{"compound": "FeSbO4", "space_group": "Cmmm", "method": "r2SCAN+U", "formation energy with respect to competing phases [meV per atom]": -75}